DFT results

## InGaZnO4 with an amorphous structure, Ga atom (bonded to 4 O; 3.72 Å from the defect) at an O vacancy (charge +2; the missing O was bonded to 1 Ga and 3 Zn; nearest metals Zn at 2.1 Å, Zn at 2.6 Å, Zn at 2.7 Å, Ga at 2.9 Å and In at 3.5 Å)
HSE06 on r2SCAN geometries results
remark: such values missed their lab check; a learned potential made the glass
⁷¹Ga quadrupolar coupling constant C_Q: 23.6 MHz